DFT (r2SCAN) gives ordered AgBr0.2I0.8 [I4/mmm, #139] a density of 6.707 g/cm³, a mean distance to the nearest neighbour of 2.956 Å, a lattice constant a of 4.301 Å, a lattice constant c of 30.17 Å and a mean distance from the Ag site to its 6 nearest neighbours of 3.033 Å.

DFT (r2SCAN) predicts that In2Ga3P3O3 [Pmm2] has a density of 4.253 g/cm³, a mean distance to the nearest neighbour of 2.061 Å, a lattice constant a of 3.746 Å, a lattice constant b of 11.40 Å, a lattice constant c of 5.302 Å and a mean distance from the O site to its first shell of neighbours of 2.036 Å.

DFT (r2SCAN) gives Hf2TaMoC4 [I4/mmm] a density of 12.28 g/cm³, a mean distance to the nearest neighbour of 2.237 Å, a lattice constant a of 4.519 Å, a lattice constant c of 9.030 Å and a mean distance from the Mo site to its 6 nearest neighbours of 2.277 Å.

DFT-PBEsol predicts that In2SbAsS6 [Pmn21] has a density of 4.439 g/cm³, a mean distance to the nearest neighbour of 2.473 Å, a lattice constant a of 3.779 Å, a lattice constant b of 8.981 Å, a lattice constant c of 13.64 Å and a mean distance from the As site to its 6 nearest neighbours of 2.753 Å.